Calculated properties

When the etch step (*Si)2(*SiI)SiI + HF(g) → (*Si)2SiIF + *SiHI (HF breaking the Si-Si dimer bond) on Si(100)(2×1) with two I atoms per dimer (one on each Si) (simulation box with 1.18 nm² in-plane area) is calculated with HSE06-D3(BJ)//r2SCAN+rVV10 with a ωB97M-V cluster correction (remark: r2SCAN+rVV10 missed its lab check on barriers; a higher saddle may lie on the way; a lower path may exist; includes the strain of a crowded layer), the activation energy E_a with respect to the adsorbed reactant state is 2.58 eV, the transition-state energy relative to the separated reactants is 2.37 eV and the E_a (reverse) is 2.23 eV. When a C atom (in C6H14N; bonded to H, N and 2 C; one of 2 alike) of the adsorbed product of the step SiH3(NiPr2) → SiH3* + NiPr2* on clean InAs(110) (adsorbed at a surface density of 0.64 × 10¹⁴ per cm²) is calculated with r2SCAN ΔSCF on r2SCAN+rVV10 geometries (remark: not checked against measurements; the product may have lower forms), the core-level C 1s binding-energy shift (relative to C bonded to H, N and 2 C in gaseous SiH3(NiPr2)) is -1.65 eV, the initial-state part of the C 1s shift (relative to C bonded to H, N and 2 C in gaseous SiH3(NiPr2)) is -0.20 eV and the final-state (screening) part of the C 1s shift (relative to C bonded to H, N and 2 C in gaseous SiH3(NiPr2)) is -1.45 eV. When the Mg_Ru + C_i defect complex in ruthenium metal [P6_3/mmc, #194] (supercell of 96 sites, pair distance 4.51 Å, 1 shared host neighbour, C with 6 neighbouring Ru) is calculated with r2SCAN (remark: not checked against measurements; the interaction reaches far, so further shells and periodic images may matter), the E_b (positive if bound) is 0.080 eV. When the reaction MoCl5 → MoCl4* + Cl* (dissociative adsorption) on bare Ni(111) surface (slab model with a 0.83 nm² lateral cell) is calculated with rev-vdW-DF2//r2SCAN+rVV10 (remark: not checked against measurements), the adsorption energy before reaction, E(adsorbed) − E(separated) is -3.74 eV, the E(product) − E(separated reactants) is -3.81 eV and the E(product, best site found) − E(separated reactants) is -4.08 eV.